Simulation summary

| Compound | Space group | System | Functional | Remark | Result |
|---|---|---|---|---|---|
| amorphous Al2O3 with a surface F coverage of 7.2 nm⁻² | - | etch step *AlF + *O + HF(g) + HF(g) → *AlF-F + *O-H + HF(g) (HF splitting its H-F bond over AlF and O, with a second HF as the proton's relay), at a site with one Al, initially bonded to F at 1.78 Å and to O at 1.80, 1.88, 1.88 and 1.88 Å, 1.11 nm² cell | r2SCAN+rVV10 | one patch of a glass that a learned potential made; one site of one small amorphous model; the surface is metastable, as it has a lower form | slab valence band maximum (VBM) including surface states, relative to vacuum, before reaction -8.38 eV; lowest unoccupied level of the slab relative to the vacuum level before reaction -3.91 eV; change in the slab's outward dipole per simulation cell on going from the unreacted surface to the saddle point -0.04 e Å |
| amorphous Al3O3N | - | reaction Al-O + HBr → Al-Br + H-O of one molecule with one Al-O bond, at one 1.84 Å bond picked as typical, with the attacked Al bonded to 4 O and 1 N, and the leaving O to 3 Al at angles of 95° and 122° to the bond, at the transition state | r2SCAN+rVV10 | a learned potential made the glass; other bonds change too; the attacked bond doesn't fully break | imag. freq. (rest of host fixed) 721 1/cm; r(Al_attacked–O_leaving) 1.92 Å; r(Al_attacked–Br_molecule) 2.63 Å; Br(molecule)–H(transferred) distance 1.63 Å; internuclear distance r from the migrating H to the leaving-group O 1.50 Å |
| interstitial H in amorphous In-Sn-Zn oxide (In:Sn:Zn = 3:1:2) | - | 145-atom sample no. 3, Fermi level at the conduction band minimum, against ½H2 | r²SCAN | a learned potential made the glass; the activation energy is too high, to judge by measurements on In-Ga-Zn oxides | sum of the lowest formation energy and the long-range migration barrier, charge +1 -0.28 eV |
| 3R-molybdenum disulfide | R3m | Pt interstitial defect (Pt_i) | r2SCAN+rVV10 with HSE06 band edges | not converged with the cell's size; a lower state may be missing; spin-orbit coupling matters here, and is left out; less sure for a partly filled d or f shell; a charge may not be stable | transition level ε(+1/0) measured from the VBM 0.01 eV; transition level ε(+1/0) measured down from the CBM 1.41 eV |
| monolayer GaSe-type InTe on a polar α-In2Se3-type Ga2Se3 monolayer | - | √3×√3 on 2×2 cells, rotated by 30°, the polar layer strained to fit, the polar layer's dipole towards GaSe-type InTe, which lies on its fourfold side | optB86b-vdW | not checked against measurements | valence band maximum with respect to the top-surface vacuum level -4.865 eV; vacuum-aligned CBM (top-side vacuum reference) -4.162 eV |
| T-phase (P42/nmc) Hf0.5Zr0.5O2 (101) film with 6 layers of metal ions and vacuum on both sides | - | indexed on a 3.6 × 3.6 × 5.2 Å cell, Hf and Zr in alternate planes, with 2 H2O taken up on each face, doped with 2 La for Hf and 1 O vacancy per 45 Å² cell, dopants in the middle layers | one-shot HSE06 on r2SCAN+rVV10 orbitals and geometries | not checked against measurements; the doped film is only metastable; sensitive to the arrangement of H; the k-mesh can miss a band edge | ionisation potential at the surface with the higher vacuum level before doping 7.62 eV; ionisation energy at the face with the lower vacuum level before doping 7.36 eV; electron affinity at the face with the higher vacuum level before doping 2.34 eV; EA of the face with the lower vacuum level before doping 2.08 eV; computed E_gap (counting any surface states) 5.28 eV |
| the reaction Mo(C6H6)2* + O* → Mo(C6H6)* + cyclo[CH(O)CHCHCHCHCH]* on Mo(111) | - | - | harmonic transition-state theory on rev-vdW-DF2 | this method missed its lab check on barriers; the path may rise further; only an estimate, as no saddle converged | lg(kf/s⁻¹) at 200 °C, site-normalised, unit coverages 3.9; lg(kf/s⁻¹) at 300 °C, site-normalised, unit coverages 5.3; lg(kf/s⁻¹) at 400 °C, site-normalised, unit coverages 6.3; 300 °C reverse rate constant per site at unit coverages, log10(k/s⁻¹) -20.3 |
| hafnium carbide | Fm-3m | Sn dopant on a Hf site (Sn_Hf) | optB86b-vdW on r2SCAN geometries | not checked against measurements | dissolution energy of Sn with elemental bulk Sn and Hf as reference states 6.11 eV |